DFT results

Q: What does transition-state theory with Eckart tunneling on PBE0-D3(BJ)//ωB97X-D3(BJ) (ωB97X-V for some structures) give for the protonolysis reaction WF6 + CH3C(O)OH → W(CH3C(O)O)F5 + HF in the gas phase (remark: the same calculation in ωB97M-V missed its lab check on rates)?
A: The log10 of the rate constant in cm³ molecule⁻¹ s⁻¹ (100 °C, high-pressure limit) is -21.4, the log10 of the rate constant in cm³ molecule⁻¹ s⁻¹ (200 °C, high-pressure limit) is -20.0, the log10 of the rate constant in cm³ molecule⁻¹ s⁻¹ (300 °C, high-pressure limit) is -19.0 and the log10 of the rate constant in cm³ molecule⁻¹ s⁻¹ (400 °C, high-pressure limit) is -18.2.

Q: What does transition-state theory with Eckart tunneling on r²SCAN-D4//ωB97X-D3(BJ) give for CuI + SiHCl3 → Cu(SiCl3) + HI (silylation, gas phase) (remark: not checked against measurements)?
A: The log10 of the rate constant in cm³ molecule⁻¹ s⁻¹ (100 °C, high-pressure limit) is -21.1, the log10 of the rate constant in cm³ molecule⁻¹ s⁻¹ (200 °C, high-pressure limit) is -18.7, the log10 of the rate constant in cm³ molecule⁻¹ s⁻¹ (300 °C, high-pressure limit) is -17.1 and the log10 of the rate constant in cm³ molecule⁻¹ s⁻¹ (400 °C, high-pressure limit) is -16.0.